We ran transition-state theory on r2SCAN+rVV10 on (1-ethyl-1,4-cyclohexadiene)(ethylbenzene)ruthenium adsorbed on a full inhibitor layer of acetylacetone (enol) (bound by Hacac → C5H7O2* + ½ H2; 2.5 per nm²), less one molecule per cell, on bare (0001) face of ruthenium (supercell area of 1.57 nm²) (remark: not checked against measurements; with estimated vibrations) and found that its Arrhenius desorption activation energy of the intact molecule at 250 °C is 1.17 eV, its log10 of the prefactor of molecular desorption in s⁻¹ at 250 °C is 19.1, its log10 of the rate constant for non-dissociative desorption in s⁻¹ at 150 °C is 5.1, its log10 of the rate constant for non-dissociative desorption in s⁻¹ at 250 °C is 7.8 and its log10 of the rate constant for non-dissociative desorption in s⁻¹ at 350 °C is 9.6.
When dimethylbis(methylcyclopentadienyl)hafnium adsorbed on a full inhibitor layer of butanethiol (bound by BuSH + OH* → C4H9S* + H2O; 3.3 per nm²) on non-crystalline HfO2 with 6.7 surface OH groups per square nanometer (supercell area of 1.19 nm²) is calculated with transition-state theory on HSE06-D3(BJ)//r2SCAN+rVV10 (remark: not checked against measurements; one patch of a glass that a learned potential made; with estimated vibrations), the Arrhenius desorption activation energy of the intact molecule at 250 °C is 0.73 eV, the log10 of the rate constant for non-dissociative desorption in s⁻¹ at 150 °C is 9.6, the log10 of the rate constant for non-dissociative desorption in s⁻¹ at 250 °C is 11.3 and the log10 of the rate constant for non-dissociative desorption in s⁻¹ at 350 °C is 12.4.
We ran transition-state theory on r2SCAN+rVV10 on benzotriazole adsorbed on non-crystalline SiO2 with 4.1 surface OH groups per square nanometer (supercell area of 1.45 nm²) (remark: not checked against measurements; one patch of a glass that a learned potential made; the slab has a lower form) and found that its Arrhenius desorption activation energy of the intact molecule at 250 °C is 1.34 eV, its log10 of the prefactor of molecular desorption in s⁻¹ at 250 °C is 18.7, its log10 of the rate constant for non-dissociative desorption in s⁻¹ at 150 °C is 2.7, its log10 of the rate constant for non-dissociative desorption in s⁻¹ at 250 °C is 5.8, its log10 of the rate constant for non-dissociative desorption in s⁻¹ at 350 °C is 7.9 and its log10 of the rate constant for non-dissociative desorption in s⁻¹ at 450 °C is 9.3.
We ran transition-state theory on r2SCAN+rVV10 on tetraisopropoxohafnium adsorbed on a full inhibitor layer of butanethiol (bound by BuSH → C4H9* + S* + ½ H2; 2.7 per nm²) on bare (110) face of tungsten (supercell area of 1.48 nm²) (remark: not checked against measurements; with estimated vibrations) and found that its Arrhenius desorption activation energy of the intact molecule at 250 °C is 0.88 eV, its log10 of the prefactor of molecular desorption in s⁻¹ at 250 °C is 19.9, its log10 of the rate constant for non-dissociative desorption in s⁻¹ at 150 °C is 9.3, its log10 of the rate constant for non-dissociative desorption in s⁻¹ at 250 °C is 11.4 and its log10 of the rate constant for non-dissociative desorption in s⁻¹ at 350 °C is 12.7.
We ran transition-state theory on rev-vdW-DF2//r2SCAN+rVV10 on MoOCl4 adsorbed on amorphous TiO2 with 4.1 OH per nm² (1.46 nm² cell) (remark: not checked against measurements; one patch of a glass that a learned potential made) and found that its Arrhenius desorption activation energy of the intact molecule at 250 °C is 0.86 eV, its log10 of the rate constant for non-dissociative desorption in s⁻¹ at 150 °C is 7.6, its log10 of the rate constant for non-dissociative desorption in s⁻¹ at 250 °C is 9.6, its log10 of the rate constant for non-dissociative desorption in s⁻¹ at 350 °C is 10.9 and its log10 of the rate constant for non-dissociative desorption in s⁻¹ at 450 °C is 11.8.
We ran transition-state theory on optB88-vdW//r2SCAN+rVV10 on MoCl5 adsorbed on a full inhibitor layer of methanethiol (bound by MeSH → CH3S* + ½ H2; 6.2 per nm²), less one molecule per cell, on pristine (100) surface of TiN (supercell area of 1.78 nm²) (remark: not checked against measurements; it binds more strongly between the inhibitors; its electronic state is in doubt; the adsorbed precursor is ionized, so this holds only at about one per cell; with estimated vibrations) and found that its Arrhenius desorption activation energy of the intact molecule at 400 °C is 1.21 eV, its log10 of the rate constant for non-dissociative desorption in s⁻¹ at 250 °C is 5.1, its log10 of the rate constant for non-dissociative desorption in s⁻¹ at 400 °C is 7.8 and its log10 of the rate constant for non-dissociative desorption in s⁻¹ at 550 °C is 9.4.
When bis(ethylcyclopentadienyl)ruthenium adsorbed on a full inhibitor layer of trimethoxy(propyl)silane (bound by Si(nPr)(OMe)3 + H* → SiC5H13O2* + CH4O; 1.6 per nm²), less one molecule per cell, on non-crystalline Ta2O5 with 4.7 surface OH groups per square nanometer (supercell area of 1.27 nm²) is calculated with transition-state theory on optB88-vdW//r2SCAN+rVV10 (remark: not checked against measurements; one patch of a glass that a learned potential made; the slab has a lower form; with estimated vibrations), the Arrhenius desorption activation energy of the intact molecule at 250 °C is 1.23 eV, the log10 of the rate constant for non-dissociative desorption in s⁻¹ at 150 °C is 3.6, the log10 of the rate constant for non-dissociative desorption in s⁻¹ at 250 °C is 6.4 and the log10 of the rate constant for non-dissociative desorption in s⁻¹ at 350 °C is 8.3.
We ran transition-state theory on HSE06-D3(BJ)//r2SCAN+rVV10 on tetrakis(dimethylamido)hafnium adsorbed on amorphous Si3N4 with 4.3 × 10¹⁴ F/cm² and 4.3 × 10¹⁴ NH/cm² (supercell area of 1.16 nm²) (remark: not checked against measurements; one patch of a glass that a learned potential made; the slab has a lower form) and found that its Arrhenius desorption activation energy of the intact molecule at 250 °C is 1.35 eV, its log10 of the rate constant for non-dissociative desorption in s⁻¹ at 150 °C is 5.8, its log10 of the rate constant for non-dissociative desorption in s⁻¹ at 250 °C is 8.9, its log10 of the rate constant for non-dissociative desorption in s⁻¹ at 350 °C is 11.0 and its log10 of the rate constant for non-dissociative desorption in s⁻¹ at 450 °C is 12.4.
When butanethiol adsorbed on clean CoSi2(111) whose top three atomic planes are Si, Co and Si, in that order (supercell area of 1.10 nm²) is calculated with transition-state theory on rev-vdW-DF2//r2SCAN+rVV10 (remark: not checked against measurements), the Arrhenius desorption activation energy of the intact molecule at 250 °C is 1.01 eV, the log10 of the rate constant for non-dissociative desorption in s⁻¹ at 150 °C is 5.8, the log10 of the rate constant for non-dissociative desorption in s⁻¹ at 250 °C is 8.2, the log10 of the rate constant for non-dissociative desorption in s⁻¹ at 350 °C is 9.7 and the log10 of the rate constant for non-dissociative desorption in s⁻¹ at 450 °C is 10.8.
We ran transition-state theory on optB88-vdW//r2SCAN+rVV10 on bis(ethylcyclopentadienyl)ruthenium adsorbed on a full inhibitor layer of methanethiol (bound by MeSH → CH3S* + ½ H2; 6.1 per nm²), less one molecule per cell, on bare (111) face of copper (supercell area of 1.48 nm²) (remark: not checked against measurements; the inhibitors move aside, over an unknown barrier; with estimated vibrations) and found that its Arrhenius desorption activation energy of the intact molecule at 250 °C is 0.88 eV, its log10 of the rate constant for non-dissociative desorption in s⁻¹ at 150 °C is 7.8, its log10 of the rate constant for non-dissociative desorption in s⁻¹ at 250 °C is 9.8 and its log10 of the rate constant for non-dissociative desorption in s⁻¹ at 350 °C is 11.1.
When trimethylaluminium adsorbed on a full inhibitor layer of aniline (bound by aniline + OH* → C6H6N* + H2O; 4.5 per nm²), less one molecule per cell, on amorphous Al2O3 with 7.2 OH per nm² (1.11 nm² cell) is calculated with transition-state theory on r2SCAN+rVV10 (remark: not checked against measurements; one patch of a glass that a learned potential made; the slab has a lower form; with estimated vibrations), the Arrhenius desorption activation energy of the intact molecule at 250 °C is 0.90 eV, the log10 of the prefactor of molecular desorption in s⁻¹ at 250 °C is 15.9, the log10 of the rate constant for non-dissociative desorption in s⁻¹ at 150 °C is 5.2, the log10 of the rate constant for non-dissociative desorption in s⁻¹ at 250 °C is 7.3 and the log10 of the rate constant for non-dissociative desorption in s⁻¹ at 350 °C is 8.6.
When bis(ethylcyclopentadienyl)ruthenium adsorbed on a full inhibitor layer of acetylacetone (enol) (bound by Hacac → C5H7O2* + ½ H2; 3.3 per nm²), less one molecule per cell, on bare Mo(110) (1.54 nm² cell) is calculated with transition-state theory on rev-vdW-DF2//r2SCAN+rVV10 (remark: not checked against measurements; with estimated vibrations), the Arrhenius desorption activation energy of the intact molecule at 250 °C is 0.61 eV, the log10 of the rate constant for non-dissociative desorption in s⁻¹ at 150 °C is 10.9 and the log10 of the rate constant for non-dissociative desorption in s⁻¹ at 250 °C is 12.3.